First-principles data

When AgAsSe2 (R-3m, rhombohedral) is calculated with r2SCAN, the electron DOS mass mde is 0.80 mₑ, the effective conduction band density of states (300 K) is 1.8e+19 cm⁻³, the energy separation to the next conduction band is 1.50 eV, the effective mass of a hole (m*h) is 0.24 mₑ, the valence-band density-of-states effective mass is 1.3 mₑ and the Nv at 300 K is 3.9e+19 cm⁻³.
We ran r2SCAN on Ag3ZnF6 (P21/c, monoclinic) and found that its K0 is 73 GPa.
When K6Na3AlSb4 (P63/mmc, hexagonal) is calculated with r2SCAN+rVV10 shifted to the HSE06 gap, the calculated absorption edge offset above Eg is 0.19 eV, the photon energy at which the direct absorption coefficient reaches 10 μm⁻¹ is 2.11 eV, the direct contribution to the absorption coefficient at 589 nm is 9.5 per μm and the ideal solar cell efficiency η (thickness L = 0.5 μm, direct absorption) is 25.4 %.
When Li4SnO4 (Cmcm, orthorhombic) is calculated with r2SCAN, the cell volume per atom is 10 Å³ per atom.
We ran r2SCAN on ScPd2Zn (I4/mmm) and found that its electric field gradient (EFG) Vzz at scandium nuclei is -1.04 ×10²¹ V/m², its EFG asymmetry parameter η at the Sc site is 0.00, its unsigned quadrupole coupling constant (QCC) of Sc is 5.52 MHz, its highest Sc NQR frequency is 1.18 MHz, its electric field gradient (EFG) Vzz at palladium nuclei is 3.19 ×10²¹ V/m² and its EFG asymmetry parameter η at the Pd site is 0.00.
When Tl3CuMn2Cl8 (P-3m1, trigonal) is calculated with HSE06, the largest magnitude of the magnetisation integrated over one Mn-centred atomic sphere is 4.28 μ_B.
We ran HSE06 on Cs3InPu2Br9 (C2/m, monoclinic) and found that its calculated spin-resolved band gap (one channel) is 3.71 eV.
We ran r2SCAN+U on Ti3V2O9 (C2/c) and found that its average Bader charge of Ti is 2.40 e, its average Bader charge of V is 1.97 e and its average Bader charge of O is -1.24 e.
When SrAgAu4 (F-43m, cubic) is calculated with r2SCAN, the average Bader charge of Sr is 1.45 e, the average Bader charge of Ag is 0.01 e and the average Bader charge of Au is -0.36 e.
We ran r2SCAN on Pd9Cu2Ag (P4/mmm, tetragonal) and found that its K0 is 171 GPa.
We ran r2SCAN on AgCrTiS4 (P1) and found that its average atomic basin volume of silver from Bader analysis is 21.3 Å^3, its average atomic basin volume of chromium from Bader analysis is 9.5 Å^3, its average atomic basin volume of titanium from Bader analysis is 8.8 Å^3 and its average atomic basin volume of sulfur from Bader analysis is 24.4 Å^3.
When Ac2MgN2I2 (I4/mmm, tetragonal) is calculated with r2SCAN+rVV10, the cell volume per atom is 25 Å³ per atom.
We ran r2SCAN on Nb6Mo (C2/m, monoclinic) and found that its plasma energy is 6.99 eV, its rms electron group velocity at EF is 5.31 ×10⁵ m/s, its resistivity–mean free path product (ρλ) is 5.79 ×10⁻¹⁶ Ω m², its plasma frequency along the direction where it is lowest is 6.24 eV, its largest intraband plasma frequency is 7.90 eV and its ρλ product along the best axis is 4.45 ×10⁻¹⁶ Ω m².
When Nb6Mo3Fe (P21/m) is calculated with r2SCAN, the cell volume per atom is 17 Å³ per atom.
When Sc3Ge2 (R-3, rhombohedral) is calculated with r2SCAN, the second-order elastic constant C15 is 6.0 GPa.
We ran r2SCAN+rVV10 on H2Te (tellane) (P21/m, monoclinic) and found that its formation energy from the elements is 0.1 eV per atom.